amorphous SnO₂-HfO₂ (molar ratio 80:20)
functional: r2SCAN+rVV10
remark: a learned potential made the glass; this method failed its lab check; its conductivities tend to be low
thermal conductivity at 600 K from Allen-Feldman theory: 0.936 W/m-K

amorphous HfO₂–La₂O₃–SrO–Al₂O₃ (40 mol% HfO₂, 15.5 mol% La₂O₃, 31 mol% SrO, 13.5 mol% Al₂O₃)
functional: r2SCAN+rVV10
remark: a learned potential made the glass; this method failed its lab check; its conductivities tend to be low
thermal conductivity at 600 K from Allen-Feldman theory: 0.779 W/m-K

amorphous TiO₂–Nb₂O₅–PbO (82.2 mol% TiO₂, 11.1 mol% Nb₂O₅, 6.7 mol% PbO)
functional: r2SCAN+rVV10
remark: a learned potential made the glass; this method failed its lab check; its conductivities tend to be low
thermal conductivity at 600 K from Allen-Feldman theory: 1.23 W/m-K

amorphous Ge₂₀As₄₆Se₃₄ (at.%)
functional: r2SCAN+rVV10
remark: a learned potential made the glass; this method failed its lab check; its conductivities tend to be low
thermal conductivity at 100 K from Allen-Feldman theory: 0.142 W/m-K
thermal conductivity at 150 K from Allen-Feldman theory: 0.152 W/m-K
thermal conductivity at 200 K from Allen-Feldman theory: 0.156 W/m-K
thermal conductivity at 250 K from Allen-Feldman theory: 0.159 W/m-K
thermal conductivity at 400 K from Allen-Feldman theory: 0.161 W/m-K
thermal conductivity at 500 K from Allen-Feldman theory: 0.162 W/m-K

amorphous Ta58Bi19Ti16Ba7 oxide
functional: r2SCAN+rVV10
remark: a learned potential made the glass; this method failed its lab check; its conductivities tend to be low
thermal conductivity at 100 K from Allen-Feldman theory: 0.329 W/m-K
thermal conductivity at 150 K from Allen-Feldman theory: 0.447 W/m-K
thermal conductivity at 200 K from Allen-Feldman theory: 0.535 W/m-K
thermal conductivity at 250 K from Allen-Feldman theory: 0.599 W/m-K
thermal conductivity at 400 K from Allen-Feldman theory: 0.707 W/m-K
thermal conductivity at 500 K from Allen-Feldman theory: 0.742 W/m-K

amorphous SnO₂-In₂O₃ (molar ratio 73.4:26.6)
functional: r2SCAN+rVV10
remark: a learned potential made the glass; this method failed its lab check; its conductivities tend to be low
thermal conductivity at 100 K from Allen-Feldman theory: 0.434 W/m-K
thermal conductivity at 150 K from Allen-Feldman theory: 0.572 W/m-K
thermal conductivity at 200 K from Allen-Feldman theory: 0.668 W/m-K
thermal conductivity at 250 K from Allen-Feldman theory: 0.735 W/m-K
thermal conductivity at 400 K from Allen-Feldman theory: 0.840 W/m-K
thermal conductivity at 500 K from Allen-Feldman theory: 0.871 W/m-K

amorphous H₁₉N₁₆Si₆₅ (density 2.004 g/cm³)
functional: r2SCAN+rVV10
remark: a learned potential made the glass; this method failed its lab check; its conductivities tend to be low
thermal conductivity at 100 K from Allen-Feldman theory: 0.326 W/m-K
thermal conductivity at 150 K from Allen-Feldman theory: 0.432 W/m-K
thermal conductivity at 200 K from Allen-Feldman theory: 0.495 W/m-K
thermal conductivity at 250 K from Allen-Feldman theory: 0.534 W/m-K
thermal conductivity at 400 K from Allen-Feldman theory: 0.589 W/m-K
thermal conductivity at 500 K from Allen-Feldman theory: 0.604 W/m-K

amorphous Te₉₀Sb₁₀
functional: r2SCAN+rVV10
remark: a learned potential made the glass; this method failed its lab check; its conductivities tend to be low
thermal conductivity at 100 K from Allen-Feldman theory: 0.141 W/m-K
thermal conductivity at 150 K from Allen-Feldman theory: 0.146 W/m-K
thermal conductivity at 200 K from Allen-Feldman theory: 0.148 W/m-K
thermal conductivity at 250 K from Allen-Feldman theory: 0.149 W/m-K
thermal conductivity at 400 K from Allen-Feldman theory: 0.150 W/m-K
thermal conductivity at 500 K from Allen-Feldman theory: 0.150 W/m-K

amorphous Al₀.₅₈Si₀.₄₂O₀.₆₈N₀.₆₈
functional: r2SCAN+rVV10
remark: a learned potential made the glass; this method failed its lab check; its conductivities tend to be low
thermal conductivity at 600 K from Allen-Feldman theory: 1.67 W/m-K

amorphous S₅₀Ge₃₀Se₂₀
functional: r2SCAN+rVV10
remark: a learned potential made the glass; this method failed its lab check; its conductivities tend to be low
thermal conductivity at 600 K from Allen-Feldman theory: 0.184 W/m-K

amorphous In₂O₃–SiO₂–WO₃ (33.3 mol% In₂O₃, 40 mol% SiO₂, 26.7 mol% WO₃)
functional: r2SCAN+rVV10
remark: a learned potential made the glass; this method failed its lab check; its conductivities tend to be low
thermal conductivity at 600 K from Allen-Feldman theory: 0.654 W/m-K

amorphous Hf75Si9Zr9Ta7 oxide
functional: r2SCAN+rVV10
remark: a learned potential made the glass; this method failed its lab check; its conductivities tend to be low
thermal conductivity at 100 K from Allen-Feldman theory: 0.391 W/m-K
thermal conductivity at 150 K from Allen-Feldman theory: 0.544 W/m-K
thermal conductivity at 200 K from Allen-Feldman theory: 0.661 W/m-K
thermal conductivity at 250 K from Allen-Feldman theory: 0.747 W/m-K
thermal conductivity at 400 K from Allen-Feldman theory: 0.888 W/m-K
thermal conductivity at 500 K from Allen-Feldman theory: 0.931 W/m-K

amorphous Ge30As21Se49
functional: r2SCAN+rVV10
remark: a learned potential made the glass; this method failed its lab check; its conductivities tend to be low
thermal conductivity at 600 K from Allen-Feldman theory: 0.173 W/m-K

amorphous In₂O₃-SnO₂-Ga₂O₃ (molar ratio 28.1:56.1:15.8)
functional: r2SCAN+rVV10
remark: a learned potential made the glass; this method failed its lab check; its conductivities tend to be low
thermal conductivity at 600 K from Allen-Feldman theory: 0.918 W/m-K

amorphous Al₂O₃–B₂O₃–SiO₂ (42.3 mol% Al₂O₃, 20.3 mol% B₂O₃, 37.4 mol% SiO₂)
functional: r2SCAN+rVV10
remark: a learned potential made the glass; this method failed its lab check; its conductivities tend to be low
thermal conductivity at 100 K from Allen-Feldman theory: 0.422 W/m-K
thermal conductivity at 150 K from Allen-Feldman theory: 0.614 W/m-K
thermal conductivity at 200 K from Allen-Feldman theory: 0.757 W/m-K
thermal conductivity at 250 K from Allen-Feldman theory: 0.861 W/m-K
thermal conductivity at 400 K from Allen-Feldman theory: 1.04 W/m-K
thermal conductivity at 500 K from Allen-Feldman theory: 1.10 W/m-K

amorphous Si71Mg29 oxynitride with 66% N
functional: r2SCAN+rVV10
remark: a learned potential made the glass; this method failed its lab check; its conductivities tend to be low
thermal conductivity at 600 K from Allen-Feldman theory: 1.58 W/m-K